First-principles data

1. AgCu2SbTe4 (space group I-42m): DFT (r2SCAN) calculated density 6.09 g/cm³, cohesive energy (E_coh) 2.87 eV/atom, total density of states (TDOS) at EF 0.128 per eV per atom
2. AgBiSBr2 (space group Cmcm, #63): r2SCAN+rVV10 calculated density 6.54 g/cm³, cohesive energy (E_coh) 2.92 eV/atom
3. Li2MgIn (space group Fm-3m, #225): DFT (r2SCAN) calculated density 3.42 g/cm³, cohesive energy (E_coh) 2.09 eV/atom, total density of states (TDOS) at EF 0.29 per eV per atom
4. La2O2Te (space group I4/mmm): r2SCAN+rVV10 calculated density 6.57 g/cm³, cohesive energy (E_coh) 6.67 eV/atom
5. LaO(ClO2) (space group Pcca, #54): r2SCAN+rVV10 calculated density 4.76 g/cm³, energy relative to competing phases 227 meV per atom, cohesive energy (E_coh) 4.77 eV/atom
6. V2BeC2 (space group P6_3/mmc, #194): DFT (LDA) calculated density 5.58 g/cm³, total density of states (TDOS) at EF 0.56 per eV per atom
7. CuInAl4S8 (space group R3m): r2SCAN+rVV10 calculated density 3.51 g/cm³, energy relative to competing phases 28 meV per atom, cohesive energy (E_coh) 4.39 eV/atom
8. LaLuSc2O6 (space group Pmc2_1, #26): DFT (r2SCAN) calculated density 6.58 g/cm³, energy relative to competing phases 41 meV per atom, cohesive energy (E_coh) 7.14 eV/atom
9. Ge7SiAs8Se8 (space group Fdd2, #43): r2SCAN+rVV10 calculated density 4.79 g/cm³, energy relative to competing phases 5 meV per atom, cohesive energy (E_coh) 3.52 eV/atom
10. delafossite AgTaN2: r2SCAN+rVV10 calculated density 9.87 g/cm³, energy relative to competing phases 225 meV per atom, cohesive energy (E_coh) 5.93 eV/atom
11. YTiSi (space group P4/nmm): DFT (r2SCAN) calculated density 4.41 g/cm³, cohesive energy (E_coh) 5.23 eV/atom, total density of states (TDOS) at EF 0.405 per eV per atom
12. Ti3C2 (space group Immm, #71): DFT-PBEsol calculated density 4.70 g/cm³, total density of states (TDOS) at EF 0.55 per eV per atom
13. BaBeS2 (space group C2/c, #15): DFT (r2SCAN) calculated density 3.86 g/cm³, cohesive energy (E_coh) 4.72 eV/atom
14. HfVRu2 (space group P4/mmm, #123): DFT-PBE calculated density 11.65 g/cm³, energy relative to competing phases 81 meV per atom, cohesive energy (E_coh) 6.74 eV/atom, total density of states (TDOS) at EF 1.15 per eV per atom
15. BaMgGe (space group P4/nmm, #129): r2SCAN+rVV10 calculated density 4.58 g/cm³, energy relative to competing phases -102 meV per atom, cohesive energy (E_coh) 3.36 eV/atom, total density of states (TDOS) at EF 0.08 per eV per atom [experimental value: density 4.56 g/cm³ (anti-PbFCl type, from cell volume, X-ray)]
16. SrTiN2 (space group I-42d, #122): DFT (r2SCAN) calculated density 4.36 g/cm³, energy relative to competing phases 113 meV per atom, cohesive energy (E_coh) 5.51 eV/atom
17. CsAu(IO3)4 (space group P1, #1): DFT-PBEsol calculated density 5.49 g/cm³
18. BaRh2Ge2 (space group I4/mmm, #139): DFT (r2SCAN) calculated density 7.58 g/cm³, cohesive energy (E_coh) 4.96 eV/atom, total density of states (TDOS) at EF 0.22 per eV per atom
19. NaCaLaF6 (space group P3, #143): DFT (r2SCAN) calculated density 4.40 g/cm³, energy relative to competing phases 1 meV per atom, cohesive energy (E_coh) 5.45 eV/atom
20. Lu2RuCF2 (space group Immm, #71): DFT (r2SCAN) calculated density 9.83 g/cm³, energy relative to competing phases 43 meV per atom, cohesive energy (E_coh) 6.25 eV/atom, total density of states (TDOS) at EF 0.21 per eV per atom
21. Mg2ScNbO6 (space group R3, #146): r2SCAN+rVV10 calculated density 4.31 g/cm³, energy relative to competing phases 20 meV per atom, cohesive energy (E_coh) 6.42 eV/atom
22. SrPt2P2 (space group I4/mmm, #139): DFT (r2SCAN) calculated density 10.00 g/cm³, energy relative to competing phases 248 meV per atom, cohesive energy (E_coh) 4.79 eV/atom, total density of states (TDOS) at EF 0.36 per eV per atom
23. gamma′-gallium monoselenide: r2SCAN+rVV10 calculated density 5.02 g/cm³, energy relative to competing phases -86 meV per atom, cohesive energy (E_coh) 3.54 eV/atom [experimental value: GaSe (phase not stated): density 5.03 g/cm³ (298 K)]
24. monoclinic tungsten(IV) oxide (space group P2_1/c, #14): rev-vdW-DF2 calculated density 10.66 g/cm³, energy relative to competing phases -9 meV per atom, total density of states (TDOS) at EF 0.15 per eV per atom [experimental value: density 10.8 g/cm³ (monoclinic, 298 K)]
25. CaCuSiH (space group P-6m2): DFT (r2SCAN) calculated density 3.89 g/cm³, cohesive energy (E_coh) 3.52 eV/atom, total density of states (TDOS) at EF 0.31 per eV per atom
26. Cu2Mg(BO3)2 (space group Pnnm): DFT (r2SCAN) calculated density 4.35 g/cm³, energy relative to competing phases 107 meV per atom, cohesive energy (E_coh) 5.47 eV/atom
27. Mg2PdCd (space group Fm-3m, #225): DFT (r2SCAN) calculated density 6.23 g/cm³, energy relative to competing phases 35 meV per atom, cohesive energy (E_coh) 2.55 eV/atom, total density of states (TDOS) at EF 0.29 per eV per atom
28. SrCa8P (space group P-3m1): DFT (r2SCAN) calculated density 1.72 g/cm³, energy relative to competing phases 43 meV per atom, cohesive energy (E_coh) 2.48 eV/atom, total density of states (TDOS) at EF 0.45 per eV per atom
29. MoO3·H2O (space group Cc, #9): r2SCAN+rVV10 calculated density 3.58 g/cm³, energy relative to competing phases 23 meV per atom, cohesive energy (E_coh) 4.79 eV/atom [experimental value: H2MoO4 (phase not stated): density 3.112 g/cm³]
30. ZnS2O4 (space group C2/c): r2SCAN+rVV10 calculated density 3.58 g/cm³, energy relative to competing phases 162 meV per atom, cohesive energy (E_coh) 3.97 eV/atom
31. UHfZr2N4 (space group R3m, #160): DFT (r2SCAN) calculated density 10.82 g/cm³, energy relative to competing phases 17 meV per atom, cohesive energy (E_coh) 7.16 eV/atom, total density of states (TDOS) at EF 0.39 per eV per atom
32. MgZr2N3 (space group C2/m): DFT-PBEsol calculated density 6.03 g/cm³, total density of states (TDOS) at EF 0.22 per eV per atom